dissociation of [Cd(C4H5O6)(H2O)6]⁺ into [Cd(C4H4O6)(H2O)5], H2O and H⁺ in water, ligand, in any protonation state: L-tartrate / PBE0-D3(BJ)/SMD//B3LYP-D4 with no outer waters and a literature proton hydration energy (remark: the same calculation in ωB97M-V/SMD missed its lab check; the method's mean absolute error on like measurements is 4.1 log units) / pK_a at 25 °C: 1.5
solution-phase equilibrium [Fe(C6H5O2)(H2O)4]⁺ ⇄ [Fe(C6H4O2)(H2O)4] + H⁺ (solvent: water), ligand, in any protonation state: catecholate / ωB97M-V/SMD//B3LYP-D4 with 12 explicit outer waters (remark: this method missed its lab check; the method's mean absolute error on like measurements is 1.6 log units) / pK_a at 25 °C: 4.6 / standard Gibbs free energy change for the reaction at 25 °C: 26.3 kJ mol⁻¹
aqueous protolysis reaction [Co(C2H7NO)(H2O)4]³⁺ ⇄ [Co(C2H6NO)(H2O)4]²⁺ + H⁺, ligand, in any protonation state: ethanolamine / PBE0-D3(BJ)/SMD//B3LYP-D4 with 12 explicit outer waters (remark: the same calculation in ωB97M-V/SMD missed its lab check; the method's mean absolute error on like measurements is 2.2 log units) / pK_a at 25 °C: 1.6
loss of H⁺ from [Mn(C2H5O7P2)(H2O)4]⁻ to give [Mn(C2H4O7P2)(H2O)4]²⁻ in aqueous solution, ligand, in any protonation state: 1-hydroxyethane-1,1-diphosphonate / ωB97M-V/SMD//B3LYP-D4 with no outer waters and a literature proton hydration energy (remark: this method missed its lab check; the method's mean absolute error on like measurements is 4.1 log units) / pK_a at 25 °C: 8.2 / standard Gibbs free energy change for the reaction at 25 °C: 47.0 kJ mol⁻¹
solution-phase equilibrium [Au(C6H5N3)(H2O)]⁺ ⇄ [Au(C6H4N3)(H2O)] + H⁺ (solvent: water), ligand, in any protonation state: benzotriazole / ωB97M-V/C-PCM//B3LYP-D4 with no outer waters and a literature proton hydration energy (remark: the same calculation in ωB97M-V/SMD missed its lab check) / pK_a at 25 °C: 1.0
aqueous-phase deprotonation reaction [Cr(C5H7O2)(H2O)4]²⁺ → [Cr(C5H7O2)(OH)(H2O)3]⁺ + H⁺, ligand, in any protonation state: acetylacetonate / LC-ωPBE-D3(BJ)/SMD//B3LYP-D4 with no outer waters and a literature proton hydration energy (remark: the same calculation in ωB97M-V/SMD missed its lab check; the method's mean absolute error on like measurements is 4.1 log units) / pK_a at 25 °C: 2.0
solution-phase equilibrium [Pd(C5H7O2)(H2O)2]⁺ ⇄ [Pd(C5H7O2)(OH)(H2O)] + H⁺ (solvent: water), ligand, in any protonation state: acetylacetonate / ωB97M-V/SMD//B3LYP-D4 with 12 explicit outer waters plus a DLPNO-CCSD(T) correction found without them (remark: the same calculation in ωB97M-V/SMD missed its lab check; the method's mean absolute error on like measurements is 1.9 log units) / pK_a at 25 °C: 7.3
loss of H⁺ from [Ta(HPO4)(OH)4(H2O)]⁻ to give [TaO(HPO4)(OH)3(H2O)]²⁻ in aqueous solution, ligand, in any protonation state: phosphate / ωB97M-V/SMD//B3LYP-D4 with no outer waters and a literature proton hydration energy (remark: this method missed its lab check; the method's mean absolute error on like measurements is 4.1 log units) / pK_a at 25 °C: 5.2 / standard Gibbs free energy change for the reaction at 25 °C: 29.5 kJ mol⁻¹
solution-phase equilibrium [Cd(CH2N5)(H2O)5]⁺ ⇄ [Cd(CH2N5)(OH)(H2O)4] + H⁺ (solvent: water), ligand, in any protonation state: 5-aminotetrazolate / LC-ωPBE-D3(BJ)/SMD//B3LYP-D4 with no outer waters and a literature proton hydration energy (remark: the same calculation in ωB97M-V/SMD missed its lab check; the method's mean absolute error on like measurements is 4.1 log units) / pK_a at 25 °C: 11.6
aqueous dissociation ([Au(C2HO4)(H2O)3]^2+ = [Au(C2O4)(H2O)2]^+ + H2O + H^+), ligand, in any protonation state: oxalate / ωB97M-V/SMD//B3LYP-D4 with no outer waters and a literature proton hydration energy (remark: this method missed its lab check; the method's mean absolute error on like measurements is 4.1 log units) / pK_a at 25 °C: -21.1 / standard Gibbs free energy change for the reaction at 25 °C: -120.5 kJ mol⁻¹
acid dissociation [Al(C10H13N2O8)(H2O)] ⇌ [Al(C10H12N2O8)]⁻ + H2O + H⁺ in aqueous solution, ligand, in any protonation state: ethylenediaminetetraacetate / PBE0-D3(BJ)/SMD//B3LYP-D4 with no outer waters and a literature proton hydration energy (remark: the same calculation in ωB97M-V/SMD missed its lab check; the method's mean absolute error on like measurements is 4.1 log units) / pK_a at 25 °C: -2.1
the aqueous equilibrium [Ta(C6H5O7)(OH)3]⁻ ⇌ [TaO(C6H5O7)(OH)2]²⁻ + H⁺, ligand, in any protonation state: citrate / r2SCAN-D4/SMD//B3LYP-D4 with no outer waters and a literature proton hydration energy (remark: the same calculation in ωB97M-V/SMD missed its lab check; the method's mean absolute error on like measurements is 4.0 log units) / pK_a at 25 °C: 7.4
solution-phase equilibrium [Ce(C6H6O7)(H2O)6]⁺ ⇄ [Ce(C6H5O7)(H2O)6] + H⁺ (solvent: water), ligand, in any protonation state: citrate / PBE0-D3(BJ)/SMD//B3LYP-D4 with 12 explicit outer waters (remark: the same calculation in ωB97M-V/SMD missed its lab check; the method's mean absolute error on like measurements is 2.2 log units) / pK_a at 25 °C: 1.2
the aqueous equilibrium [Au(C3H4N2)(H2O)]⁺ ⇌ [Au(C3H4N2)(OH)] + H⁺, ligand, in any protonation state: imidazole / LC-ωPBE-D3(BJ)/SMD//B3LYP-D4 with no outer waters and a literature proton hydration energy (remark: the same calculation in ωB97M-V/SMD missed its lab check; the method's mean absolute error on like measurements is 4.1 log units) / pK_a at 25 °C: 5.3
the aqueous equilibrium [Co(SO4)(H2O)5]⁺ ⇌ [Co(SO4)(OH)(H2O)4] + H⁺, ligand, in any protonation state: sulfate / PBE0-D3(BJ)/SMD//B3LYP-D4 with 12 explicit outer waters (remark: the same calculation in ωB97M-V/SMD missed its lab check; the method's mean absolute error on like measurements is 2.2 log units) / pK_a at 25 °C: 4.1
equilibrium between [Ce(NO3)(H2O)8]³⁺ and [Ce(NO3)(OH)(H2O)6]²⁺ + H2O + H⁺ in water, ligand, in any protonation state: nitrate / PBE0-D3(BJ)/SMD//B3LYP-D4 with 12 explicit outer waters (remark: the same calculation in ωB97M-V/SMD missed its lab check; the method's mean absolute error on like measurements is 2.2 log units) / pK_a at 25 °C: -6.3
the aqueous equilibrium [Hf(H3SiO4)2(OH)2(H2O)2] ⇌ [Hf(H3SiO4)2(OH)3(H2O)]⁻ + H⁺, ligand, in any protonation state: silicate / LC-ωPBE-D3(BJ)/SMD//B3LYP-D4 with no outer waters and a literature proton hydration energy (remark: the same calculation in ωB97M-V/SMD missed its lab check; the method's mean absolute error on like measurements is 4.1 log units) / pK_a at 25 °C: 8.2
the aqueous equilibrium [Sc(C2H5NO2)(OH)(H2O)4]²⁺ ⇌ [Sc(C2H4NO2)(OH)(H2O)4]⁺ + H⁺, ligand, in any protonation state: glycinate / ωB97M-V/SMD//B3LYP-D4 with 12 explicit outer waters (remark: this method missed its lab check; the method's mean absolute error on like measurements is 1.6 log units) / pK_a at 25 °C: 4.8 / standard Gibbs free energy change for the reaction at 25 °C: 27.6 kJ mol⁻¹
aqueous dissociation ([Sn(NH2OH)(H2O)4]^2+ = [Sn(NH2OH)(OH)(H2O)2]^+ + H2O + H^+), ligand, in any protonation state: hydroxylamine / ωB97M-V/SMD//B3LYP-D4 with 12 explicit outer waters plus a DLPNO-CCSD(T) correction found without them (remark: the same calculation in ωB97M-V/SMD missed its lab check; the method's mean absolute error on like measurements is 1.9 log units) / pK_a at 25 °C: 0.8
the aqueous equilibrium [Bi(C2H8N2)(H2O)5]³⁺ ⇌ [Bi(C2H8N2)(OH)(H2O)4]²⁺ + H⁺, ligand, in any protonation state: ethylenediamine / ωB97M-V/SMD//B3LYP-D4 with no outer waters and a literature proton hydration energy (remark: this method missed its lab check; the method's mean absolute error on like measurements is 4.1 log units) / pK_a at 25 °C: -2.2 / standard Gibbs free energy change for the reaction at 25 °C: -12.5 kJ mol⁻¹
equilibrium [Zr(C2H3O2)(OH)(H2O)5]²⁺ + H2O ⇌ [Zr(C2H3O2)(OH)2(H2O)5]⁺ + H⁺ in aqueous solution, ligand, in any protonation state: acetate / ωB97M-V/SMD//B3LYP-D4 with 12 explicit outer waters (remark: this method missed its lab check; the method's mean absolute error on like measurements is 1.6 log units) / pK_a at 25 °C: 3.8 / standard Gibbs free energy change for the reaction at 25 °C: 21.5 kJ mol⁻¹
the aqueous equilibrium [Sc(C6H4O2)(H2O)4]⁺ ⇌ [Sc(C6H4O2)(OH)(H2O)3] + H⁺, ligand, in any protonation state: catecholate / PBE0-D3(BJ)/SMD//B3LYP-D4 with 12 explicit outer waters (remark: the same calculation in ωB97M-V/SMD missed its lab check; the method's mean absolute error on like measurements is 2.2 log units) / pK_a at 25 °C: 6.3
the aqueous equilibrium [TiF(H2O)5]²⁺ ⇌ [TiF(OH)(H2O)4]⁺ + H⁺ / PBE0-D3(BJ)/SMD//B3LYP-D4 with 12 explicit outer waters (remark: the same calculation in ωB97M-V/SMD missed its lab check; the method's mean absolute error on like measurements is 2.2 log units) / pK_a at 25 °C: 2.5